Au2CaGe2 [I4/mmm, #139]; r2SCAN meta-GGA; DOS at E_F with SOC 0.48 per eV per atom
Al5Fe2V [I4/mmm, #139]; r2SCAN meta-GGA; modulus of elasticity in shear 84.9 GPa; Young's modulus E 210 GPa; negative ratio of transverse to axial strain 0.24; ρ_calc 4.54 g cm⁻³; bulk modulus of elasticity 133 GPa; A_U 0.92
SnRh8Ge2 [Immm, #71]; r2SCAN meta-GGA; ρλ product along the least favorable axis 13.2 ×10⁻¹⁶ Ω m²
BaHo2S4 [Pnma]; r2SCAN+rVV10 shifted to the HSE06 gap (remark: 4f levels left out); theoretical blueshift of the absorption onset from the bandgap 0.83 eV; direct absorption onset at α = 10 μm⁻¹ 4.03 eV; absorption coefficient at 589 nm from direct transitions 0.00 per μm; limiting efficiency of a 0.5-micrometre-thick solar cell based on the direct absorption spectrum 2.2 %
CdVSbO6 [P-31c]; r2SCAN meta-GGA; energy above hull (E_hull) 87 meV per atom; E_coh 4.65 eV/atom; ρ_calc 5.83 g cm⁻³; formation energy per atom including spin-orbit coupling -1.831 eV/atom
Cu4La3P4 [Immm, #71]; r2SCAN meta-GGA; mean interband ε″ (800–2500 nm) 21
PdLa2As2 [P63/mmc, #194]; r2SCAN+rVV10; formation energy from the elements -1.57 eV/atom
Rb4P3 [Cmcm, #63]; r2SCAN+rVV10; occupation n_4p per Rb atom 6.0; mean energy of the filled rubidium 4p states measured from the valence band edge -12.50 eV; occupation n_3p per P atom 4.1; mean energy of the filled phosphorus 3p states measured from the valence band edge -2.26 eV
CoFe3 [Cmcm, #63]; r2SCAN meta-GGA; occupation n_3d per Fe atom 6.8; Fe 3d-band center vs. E_F (occupied states) -2.52 eV; occupation n_3d per Co atom 7.8; Co 3d-band center vs. E_F (occupied states) -2.59 eV
SnY12Si4S28 [P1, #1]; r2SCAN meta-GGA; energy above hull (E_hull) 5 meV per atom; E_coh 5.26 eV/atom; ρ_calc 3.79 g cm⁻³; formation energy per atom including spin-orbit coupling -1.839 eV/atom
InTl2Na3O6 [C2/m, #12]; r2SCAN meta-GGA; electron m* (∥ b) 0.27 m0; effective mass of electrons along the crystallographic a axis 0.27 m0; electron effective mass perpendicular to the ab plane 0.33 m0
FeLuCsSe3 [P21/m, #11]; r2SCAN+rVV10; net magnetic moment μ 0.00 Bohr magnetons per atom